Computed values

According to the learned potential PET-OMATPES, at its own relaxed structure and not DFT's, BaFeTaO5 [C2/m] has a volume V after geometry optimisation with a machine-learned force field of 12.65 Å³/atom, a MLFF-predicted E_form after MLFF relaxation of -2.678 eV per atom and a ΔE_MLIP vs. competing phases (all phases MLIP-relaxed) of 80 meV/atom.